Computed values

| compound | symmetry | case | theory | remark | result |
|---|---|---|---|---|---|
| pristine Cu(111) | - | surface Cu atom (bonded to 3 Cu, and to C of the adsorbate; 1.9 Å above the adsorbate-free surface's top heavy atom) beside the adsorbed product of the step AlMe* → Al* + Me* (earlier: AlMe3 monomer dissociates at its bond to Me, then the fragment gives Me to the face), coverage 1.14 × 10¹⁴ cm⁻² | r²SCAN+rVV10 | the product may have lower forms | shortest Cu-Cu bond distance 2.38 angstrom; d_max(Cu–Cu) 2.41 angstrom; bond length between surface Cu and adsorbate C 1.91 angstrom |
| Pd substituting for one Al atom at a depth of 2.7 Å in Al-terminated γ-TiAl(110) | - | planes indexed using the cell with four atoms | r²SCAN+rVV10 on rescaled rev-vdW-DF2 geometries | the same calculation in rev-vdW-DF2 missed its lab check on pure metals; the slab may have a lower magnetic state | substitutional energy of Pd at the Al site (μ_Pd and μ_Al from the pure solids) -0.31 eV; energy of the impurity at this site relative to the same kind of site 5.5 Å deep (negative means more stable here) -0.11 eV |
| amorphous In-Ga oxide (In:Ga = 2:1) | - | In atom (bonded to 5 O; to 6 O without the defect; 3.97 Å from the defect) at an O vacancy holding one H (charge -1; as H on metal; the missing O was bonded to 2 In and 2 Ga; nearest metals In at 1.6 Å, In at 2.0 Å, Ga at 2.2 Å, Ga at 3.0 Å and Ga at 3.3 Å) | r²SCAN | such values missed their lab check, which had only other elements; a learned potential made the glass; it may ionize in a larger cell; metals trap two of the electrons, and in HSE06 such forms are almost never as stable as charge +1; includes a lasting rearrangement of the glass | indium-115 quadrupolar coupling C_Q 230 MHz; electric field gradient asymmetry parameter 0.28 |
| conversion of surface-bound HCOOH to surface-bound COOH and one H adatom on Ir(111) with acac preadsorbed at an areal density of 3.1 nm⁻² | - | 1.61 nm² cell, acac: acetylacetonate | rev-vdW-DF2 | this method missed its lab check on clean surfaces' barriers; the layer has a lower arrangement that the search missed; counts from the reactant's rearranged layer; the top may be too high, as its layer is in a higher form than the reactant's; the search may have missed a lower arrangement of the layer; it binds differently on the clean surface; the clean surface's cell may differ in width | difference in gas-referenced transition-state energy between the covered and clean surfaces (covered − clean) 0.12 eV |
| ordered Hf0.5Zr0.5O2 | Cmmm, orthorhombic | gadolinium replacing zirconium | HSE06 | - | displacement of Gd from the lattice site in charge state +1 0.08 angstrom |
| CuAl2 | I4/mcm, tetragonal | cleavage fracture on (101) planes, C16-type, Al/Al cleavage, interplanar distance 1.20 Å at the cut | r²SCAN | - | cohesive stress at a rigid separation of 1.05 Å 12.7 GPa; cohesive stress at a rigid separation of 1.4 Å 8.86 GPa; cohesive stress at a rigid separation of 1.9 Å 4.80 GPa; cohesive stress at a rigid separation of 2.6 Å 2.08 GPa; cohesive stress at a rigid separation of 3.6 Å 0.62 GPa |
| layered hexagonal (held flat) ZnO with Y on 4.17% of the cation sites and compensating vacancies on 2.08% of the cation sites | - | stress-free, one quasi-random Zn45Y2O48 cell | LDA | not checked against measurements | a-axis lattice constant 3.392 angstrom; c lattice parameter 4.399 angstrom |
| clean (110)-oriented AlAs surface | - | reaction H2Se(g) → SeH* + H* (dissociative adsorption; SeH goes to the Al atom and H to the As atom) at two bonded surface atoms (bare Al and bare As), slab area 1.36 nm² per cell | rev-vdW-DF2//r²SCAN+rVV10 | not checked against measurements | energy of adsorption of the unreacted species (exothermic taken as negative) -1.01 eV; reaction energy relative to the separated reactants -1.27 eV |
| beta-Ga2O3 | - | carbon replacing oxygen adjacent to germanium replacing gallium, most favourable atomic arrangement for each defect charge | HSE06 | the supercell may bias an open shell's anisotropy; not checked against measurements | lowest principal value of the force dipole tensor at defect charge q = 0 (positive when it dilates the crystal) 0.0 eV; middle principal value of the elastic dipole tensor P_ij at q = 0 (positive = expands the crystal) 4.2 eV; largest principal value of the elastic dipole tensor in charge state 0 (positive for lattice expansion) 7.6 eV |
| a single Zr adatom at a close-packed step of Rh(100) | - | - | RPBE | - | adatom energy at the step bottom relative to the terrace -0.435 eV |
| O vacancy with added S near the amorphous SiO2/amorphous InGaZnO4 interface | - | depth in a-SiO2 = 1.6 Å, relative to interface 1 | HISS | one site in one model; a metastable level in HSE06; the same calculation in HSE06 missed its lab check | trap energy E_T − E_V for the +2/+1 transition, with respect to the a-InGaZnO4 valence band 1.80 eV; trap energy E_T − E_V for the +1/0 transition, with respect to the a-InGaZnO4 valence band 1.16 eV |
| 4H-SiC | P63mc, hexagonal | phosphorus replacing carbon adjacent to titanium replacing silicon, 4H polytype, charge 0, spin 1/2, on the quasi-cubic site of C and the quasi-cubic site of Si, about Cs symmetry, nucleus: Ti with 4 C at 1.97 to 2.40 Å, 1 P at 2.36 Å and 1 Si at 2.63 Å, part of the defect and with the most spin | PBEsol on HSE06 geometries | transition-metal guests' couplings missed their lab check; not fully relaxed; the orbital term is left out, and may be large | ⁴⁷Ti anisotropic hyperfine coupling b (A∥ = a + 2b) 7.87 MHz |